Calculated properties

crystal & symmetry & theory & remark & result \\
\hline
K$_{4}$SiSe$_{4}$ & P4$_{2}$/nmc & r²SCAN+rVV10 & - & in-plane (ab) hole effective mass 4.2 mₑ; hole effective mass along the c axis 13 mₑ \\
Hf$_{2}$NiZnN & P4/nmm & r2SCAN & - & n(Hf 5d) per atom summed over filled states 2.8; DOS-weighted average of E − E$_{F}$ over occupied Hf 5d states -3.30 eV; n(Ni 3d) per atom summed over filled states 8.9; DOS-weighted average of E − E$_{F}$ over occupied Ni 3d states -2.63 eV; n(Zn 3d) per atom summed over filled states 9.9; DOS-weighted average of E − E$_{F}$ over occupied Zn 3d states -7.87 eV \\
Mg$_{8}$RhPd$_{2}$ & Immm & r2SCAN & - & shear modulus 29.8 GPa; elastic modulus (E) 78.2 GPa; Poisson ratio (ν) 0.31; D$_{calc}$ 4.24 g/cc; bulk modulus (K) 69.6 GPa; universal elastic anisotropy index 1.1 \\
Sr$_{3}$Fe$_{2}$ScO$_{9}$ & P$\bar{3}$m1 & r²SCAN+U & - & avg. Bader charge (Sr) 1.63 e; avg. Bader charge (Fe) 1.98 e; avg. Bader charge (Sc) 2.04 e; avg. Bader charge (O) -1.21 e \\
Li$_{3}$Fe$_{2}$TiO$_{6}$ & P$\bar{1}$ & r²SCAN+U shifted to the HSE06 gap & - & long-wavelength refractive index 2.32; optical permittivity ε$_{opt}$ 5.40; real refractive index (589 nm) 1.34; long-wavelength birefringence 0.702; birefringence (λ = 589 nm) 2.282; absorption threshold for vertical transitions at α = 1 μm⁻¹ 1.75 eV \\
Mg$_{2}$CoV$_{2}$O$_{8}$ & Cmce & r²SCAN+U & - & slope of E$_{g}$ versus pressure -13.2 meV/GPa; computed bandgap volume deformation potential α$_{V}$ 1.63 eV; computed hydrostatic deformation potential of the lowest direct gap (dE/d ln V) 1.45 eV; slope of ln(magnetic moment) vs. ln(volume) -0.03; bulk modulus (K) 124 GPa \\
Cs$_{2}$PbZnO$_{4}$ & I$\bar{4}$ & r2SCAN & - & energy above hull (E$_{hull}$) 48 meV atom⁻¹; atomization energy per atom 3.50 eV per atom; D$_{calc}$ 6.19 g/cc; energy of formation including the spin-orbit interaction -1.353 eV per atom \\
KBi$_{2}$SbO$_{6}$ & R3 & r²SCAN shifted to the HSE06 gap + spin-orbit coupling & - & long-wavelength refractive index 2.26; optical permittivity ε$_{opt}$ 5.11; real refractive index (589 nm) 2.40; long-wavelength birefringence 0.072; birefringence (λ = 589 nm) 0.094; ν$_{d}$ 11 \\
Ba2Ag3AuZn4 & P-4m2 & r2SCAN & - & ΔH$_{f}$ -0.28 eV per atom \\
BaAg$_{7}$Al$_{5}$ & Imm2 & r2SCAN & - & reflectance at 450 nm 64 %; reflectance at 550 nm 66 %; reflectance at 633 nm 68 %; reflectance at 650 nm 69 % \\
La$_{2}$IrZn$_{2}$ & C2/m & r2SCAN & - & d$_{NN}$(Ir–Zn) 2.62 angstrom; smallest zinc–zinc separation d$_{min}$ 2.66 angstrom; d$_{NN}$(La–Ir) 2.93 angstrom \\
Sr$_{2}$NiSbO$_{6}$ & C2/m & r²SCAN+U & - & bare plasma frequency ω$_{pl}$ 0.23 eV; RMS Fermi velocity 1.31 ×10⁵ m/s; ω$_{p}$,min 0.17 eV; highest plasma frequency ω$_{p}$ in any direction 0.32 eV; product of resistivity and electron mean free path along the most favourable axis 768 ×10⁻¹⁶ Ω m²; current spin polarization 100 % \\
Hf2S & P63/mmc & r2SCAN & metallic, and in good metals electrons carry most of the heat & electronic thermal conductivity from the Wiedemann–Franz law at 300 K 17 W/m-K; bulk-to-shear modulus ratio 1.72; v$_{l}$ 4.72 km s⁻¹; sound velocity v$_{T}$ (shear mode) 2.70 km s⁻¹; mean sound speed 3.00 km s⁻¹; Debye temperature θ$_{D}$ 332 K; glass limit of κ$_{lat}$ 0.78 W/m-K \\
V$_{3}$Rh$_{4}$Ge & P2$_{1}$ & r2SCAN & - & avg. Bader vol. (V) 9.6 Å^3; avg. Bader vol. (Rh) 16.8 Å^3; avg. Bader vol. (Ge) 13.4 Å^3 \\
YPdF5 & P-1 & r2SCAN & - & n(Y 4d) per atom summed over filled states 0.9; centroid of the occupied Y 4d PDOS (E$_{VBM}$ = 0) -4.72 eV; n(Pd 4d) per atom summed over filled states 8.4; centroid of the occupied Pd 4d PDOS (E$_{VBM}$ = 0) -1.12 eV; n(F 2p) per atom summed over filled states 5.6; centroid of the occupied F 2p PDOS (E$_{VBM}$ = 0) -4.18 eV \\
ScCuBeP$_{2}$ & P3m1 & r2SCAN & - & CIE L* 72; CIELAB red-green coordinate a* 1; b* (CIELAB color) 5; C*$_{ab}$ 5 \\
Sm$_{6}$Co$_{2}$Ga & Immm & r2SCAN & - & density of states at the Fermi level 0.65 per eV per atom \\
BaSrOTe & P4/nmm & HSE06 & - & computed band gap 2.45 eV \\
MnGa$_{2}$PuO$_{8}$ & Cmmm & r2SCAN & - & atomic volume 10.8 Å³/atom \\
(C$_{2}$H$_{10}$N$_{2}$)(C$_{4}$H$_{2}$O$_{4}$) & P$\bar{1}$ & r²SCAN+rVV10 & - & energy above hull (E$_{hull}$) 125 meV atom⁻¹; atomization energy per atom 4.48 eV per atom; D$_{calc}$ 1.54 g/cc \\
Fe$_{2}$InI$_{8}$ & Cm & r²SCAN+U+rVV10 & - & total magnetic moment per atom 0.00 μ_B/atom \\
LiSmEu$_{2}$O$_{4}$ & Pnma & r2SCAN & - & shear modulus 61.9 GPa; elastic modulus (E) 154 GPa; Poisson ratio (ν) 0.25; D$_{calc}$ 7.66 g/cc; bulk modulus (K) 101 GPa; universal elastic anisotropy index 0.08 \\
Sr$_{2}$SbCl & I4$_{1}$/amd & r²SCAN+rVV10 & - & valence-band separation E$_{v1}$ − E$_{v2}$ 0.00 eV \\
YSn$_{5}$ & Pmmn & r2SCAN & - & bare plasma frequency ω$_{pl}$ 4.82 eV; RMS Fermi velocity 7.07 ×10⁵ m/s; ρλ 16.3 ×10⁻¹⁶ Ω m²; ω$_{p}$,min 4.03 eV; highest plasma frequency ω$_{p}$ in any direction 5.17 eV; product of resistivity and electron mean free path along the most favourable axis 13.3 ×10⁻¹⁶ Ω m² \\
NaMn$_{2}$InCl$_{6}$ & C2/c & r²SCAN+U+rVV10 & - & energy above hull (E$_{hull}$) 80 meV atom⁻¹; D$_{calc}$ 2.89 g/cc \\
Ag4TeSe5 & I4/m & r2SCAN & - & shear modulus 22.6 GPa; elastic modulus (E) 61.0 GPa; Poisson ratio (ν) 0.35; D$_{calc}$ 7.24 g/cc; bulk modulus (K) 67.4 GPa; universal elastic anisotropy index 0.74 \\
Sc$_{4}$Ni$_{5}$Zn & P4/mmm & r2SCAN & - & density of states at the Fermi level 0.56 per eV per atom \\
CsRbPdF$_{4}$ & Pmmm & HSE06 & - & computed smallest direct gap 3.98 eV; computed band gap with SOC 3.94 eV \\
Cs$_{3}$NaAg$_{2}$Bi$_{2}$ & Pm & r²SCAN+rVV10 shifted to the HSE06 gap & - & long-wavelength refractive index 2.89; optical permittivity ε$_{opt}$ 8.34; real refractive index (589 nm) 4.21; long-wavelength birefringence 0.442; birefringence (λ = 589 nm) 1.526; absorption threshold for vertical transitions at α = 1 μm⁻¹ 1.55 eV \\
La$_{2}$Rh$_{4}$AuGe$_{3}$ & P$\bar{4}$m2 & r2SCAN & - & real part of the relative permittivity at 633 nm -0.22; ε$_{2}$ at 633 nm 18 \\
Tl$_{5}$AuCl$_{4}$ & I4/m & r²SCAN+rVV10 & - & electron density-of-states effective mass 1.2 mₑ; effective density of states for electrons at T = 300 K 3.2e+19 per cm³; energy difference between the first and second conduction bands 0.79 eV; valence-band hole effective mass 0.18 mₑ; m$_{dh}$* 0.92 mₑ; valence-band effective DOS at 300 K 2.2e+19 per cm³ \\
La3Pd2Ge3 & Cmcm & r2SCAN & - & bare Drude plasma energy 2.06 eV; minimum unscreened plasma energy over polarizations 1.23 eV; lowest-energy plasmon 13.34 eV; solar energy absorption of an opaque layer 52 %; T$_{lum}$ (film thickness 10 nm) 31 %; spectral width of the indefinite-permittivity range 0.00 eV \\